At the TASK level, Ti on Si's site near the interface of SiO2 on Si0.75Ge0.25(001) strained to Si (interface 1, depth 1.3 Å into a-SiO2, 4 oxygen neighbors) (remark: one site in one model; shallow levels aren't counted) shows a stable charge from the valence band maximum to the conduction band minimum of Si0.75Ge0.25 of 0.00 e.